According to ωB97M-V//ωB97X-D3(BJ), gaseous ScCl2(NMe2) (name: dichloro(dimethylamido)scandium) has a Sc 3d component of the MO hosting the attached electron after geometry relaxation of the anion of 57 %, a Sc 4s component of the MO hosting the attached electron after geometry relaxation of the anion of 28 %, a portion of the geometry-optimised anion's extra-electron orbital falling outside the shells occupied in the free atoms of 14 % and a root-mean-square orbital radius r_rms of the excess electron (relaxed anion) of 1.8 Å.